Computed values

zinc blende AlN with Cr on 16.7% of the cation sites, stress-free, one quasi-random Al40Cr8N48 cell / r²SCAN (remark: not checked against measurements) / energy relative to the wurtzite-type (B4) structure: 26.6 meV per formula unit